Calculated properties

Co7Ni (Fm-3m)
functional: EAM (force field)
shear modulus (Hill average): 63.36 GPa
Young's modulus (Hill average): 169.8 GPa
elastic constant C11: 218.0 GPa
elastic constant C12: 156.7 GPa
elastic constant C44: 102.5 GPa
Poisson's ratio (Hill average): 0.340

Sn6SSeTe4 (Cm)
functional: r2SCAN meta-GGA
remark: doubtful: it relaxed to a cell whose proportions differ from the given one's by over 8%
shear modulus (Hill average): 4.02 GPa
Young's modulus (Hill average): 10.18 GPa
Poisson's ratio (Hill average): 0.267
longitudinal speed of sound in a polycrystal: 1.609 km/s
transverse speed of sound in a polycrystal: 0.907 km/s

TiWCo9Cu (R3m)
functional: SevenNet-0 (machine-learned potential)
shear modulus (Hill average): 60.17 GPa
Young's modulus (Hill average): 164.3 GPa
elastic constant C11: 308.2 GPa
elastic constant C12: 192.3 GPa
elastic constant C13: 139.1 GPa
elastic constant C33: 288.1 GPa

Re5Si (Cmmm)
functional: SevenNet-l3i5 (machine-learned potential)
remark: doubtful: the cell is unstable against strain in DFT
shear modulus (Hill average): 38.84 GPa
Young's modulus (Hill average): 112.0 GPa
Poisson's ratio (Hill average): 0.441
longitudinal speed of sound in a polycrystal: 4.523 km/s
transverse speed of sound in a polycrystal: 1.467 km/s
elastic Debye temperature: 202.9 K

LiFe3C (Pm-3m)
functional: SevenNet-l3i5 (machine-learned potential)
shear modulus (Hill average): 18.13 GPa
Young's modulus (Hill average): 52.18 GPa
elastic constant C11: 159.1 GPa
elastic constant C12: 134.1 GPa
elastic constant C44: 23.30 GPa
Poisson's ratio (Hill average): 0.439

Ni4BGe (P4/mmm)
functional: PET-OMat-S (machine-learned potential)
shear modulus (Hill average): 43.41 GPa
Young's modulus (Hill average): 120.6 GPa
elastic constant C11: 217.8 GPa
elastic constant C12: 180.5 GPa
elastic constant C13: 149.0 GPa
elastic constant C33: 233.6 GPa

RbTlZn2P2 (P-3m1)
functional: DFT (PBEsol)
shear modulus (Hill average): 27.39 GPa
Young's modulus (Hill average): 68.11 GPa
elastic constant C11: 114.5 GPa
elastic constant C12: 39.46 GPa
elastic constant C13: 17.14 GPa

CaB2GeO6 (R-3)
functional: MACE-MPA-0 (machine-learned potential)
shear modulus (Hill average): 68.15 GPa
Young's modulus (Hill average): 172.8 GPa
elastic constant C11: 301.4 GPa
elastic constant C12: 82.96 GPa
elastic constant C13: 67.71 GPa
elastic constant C33: 147.6 GPa

Hg4SSe2Te (P-4m2)
functional: Stillinger-Weber (force field)
shear modulus (Hill average): 17.46 GPa
Young's modulus (Hill average): 47.03 GPa
elastic constant C11: 73.08 GPa
elastic constant C12: 35.25 GPa
elastic constant C13: 43.57 GPa
elastic constant C33: 70.61 GPa

Mg2Cd2ZnSe5 (Imm2)
functional: PET-MAD-S 1.6 (machine-learned potential)
shear modulus (Hill average): 19.37 GPa
Young's modulus (Hill average): 51.49 GPa
Poisson's ratio (Hill average): 0.329
longitudinal speed of sound in a polycrystal: 4.068 km/s
transverse speed of sound in a polycrystal: 2.052 km/s
elastic Debye temperature: 229.8 K

Mg2Sn2SiO8 (C2/m)
functional: MACE-MPA-0 (machine-learned potential)
shear modulus (Hill average): 44.90 GPa
Young's modulus (Hill average): 117.9 GPa
Poisson's ratio (Hill average): 0.313
longitudinal speed of sound in a polycrystal: 5.864 km/s
transverse speed of sound in a polycrystal: 3.059 km/s
elastic Debye temperature: 447.9 K

Ba6AlSbP (P-6)
functional: PET-OMat-S (machine-learned potential)
shear modulus (Hill average): 10.47 GPa
Young's modulus (Hill average): 27.09 GPa
elastic constant C11: 35.49 GPa
elastic constant C12: 22.27 GPa
elastic constant C13: 12.60 GPa
elastic constant C33: 33.25 GPa

SrNiBr6 (R-3)
functional: DFT (PBEsol)
shear modulus (Hill average): 5.09 GPa
Young's modulus (Hill average): 14.45 GPa
elastic constant C11: 41.40 GPa
elastic constant C12: 24.74 GPa
elastic constant C13: 23.19 GPa

TaW6Cu (P4/mmm)
functional: SevenNet-0 (machine-learned potential)
shear modulus (Hill average): 42.98 GPa
Young's modulus (Hill average): 122.7 GPa
elastic constant C11: 351.3 GPa
elastic constant C12: 239.9 GPa
elastic constant C13: 263.2 GPa
elastic constant C33: 313.2 GPa

CePdSi (P63/mmc)
functional: DFT (PBEsol)
shear modulus (Hill average): 39.86 GPa
Young's modulus (Hill average): 106.7 GPa
elastic constant C11: 204.3 GPa
elastic constant C12: 117.1 GPa
elastic constant C13: 80.61 GPa
elastic constant C33: 107.8 GPa

CoPd5 (Cmmm)
functional: MEAM (force field)
shear modulus (Hill average): 85.36 GPa
Young's modulus (Hill average): 228.2 GPa
Poisson's ratio (Hill average): 0.337
longitudinal speed of sound in a polycrystal: 5.441 km/s
transverse speed of sound in a polycrystal: 2.699 km/s
elastic Debye temperature: 374.6 K

scandium monoantimonide (ScSb) (P63/mmc)
functional: PET-OMat-S (machine-learned potential)
shear modulus (Hill average): 33.99 GPa
Young's modulus (Hill average): 86.61 GPa
elastic constant C11: 87.64 GPa
elastic constant C12: 45.10 GPa
elastic constant C13: 48.28 GPa
elastic constant C33: 124.5 GPa

CuCoCl3I (P1)
functional: SevenNet-l3i5 (machine-learned potential)
shear modulus (Hill average): 2.97 GPa
Young's modulus (Hill average): 7.42 GPa
Poisson's ratio (Hill average): 0.247
longitudinal speed of sound in a polycrystal: 1.654 km/s
transverse speed of sound in a polycrystal: 0.958 km/s
elastic Debye temperature: 101.4 K

La3Ag3Si2Ge (P-62m)
functional: DFT (PBEsol)
shear modulus (Hill average): 38.01 GPa
Young's modulus (Hill average): 98.45 GPa
elastic constant C11: 109.6 GPa
elastic constant C12: 52.49 GPa
elastic constant C13: 66.70 GPa
elastic constant C33: 142.1 GPa

LaNiRuGe2 (I-4m2)
functional: MACE-MPA-0 (machine-learned potential)
shear modulus (Hill average): 43.71 GPa
Young's modulus (Hill average): 112.5 GPa
elastic constant C11: 144.9 GPa
elastic constant C12: 45.31 GPa
elastic constant C13: 73.70 GPa
elastic constant C33: 114.3 GPa

Ca4Ir2Ni2AlGa (C2)
functional: MACE-MPA-0 (machine-learned potential)
shear modulus (Hill average): 36.78 GPa
Young's modulus (Hill average): 93.96 GPa
Poisson's ratio (Hill average): 0.277
longitudinal speed of sound in a polycrystal: 4.385 km/s
transverse speed of sound in a polycrystal: 2.434 km/s
elastic Debye temperature: 295.9 K

YRu12B6 (R-3m)
functional: MACE-MPA-0 (machine-learned potential)
shear modulus (Hill average): 85.92 GPa
Young's modulus (Hill average): 230.6 GPa
elastic constant C11: 366.4 GPa
elastic constant C12: 211.5 GPa
elastic constant C13: 174.8 GPa
elastic constant C33: 338.2 GPa

MgCuSe2 (P-6m2)
functional: PET-MAD-S 1.6 (machine-learned potential)
shear modulus (Hill average): 14.53 GPa
Young's modulus (Hill average): 40.35 GPa
elastic constant C11: 80.54 GPa
elastic constant C12: 67.10 GPa
elastic constant C13: 29.31 GPa
elastic constant C33: 129.4 GPa

In2Ga2PAs3 (F-43m)
functional: DFT (PBEsol)
shear modulus (Hill average): 33.63 GPa
Young's modulus (Hill average): 85.73 GPa
elastic constant C11: 94.05 GPa
elastic constant C12: 48.02 GPa
elastic constant C44: 43.37 GPa
Poisson's ratio (Hill average): 0.275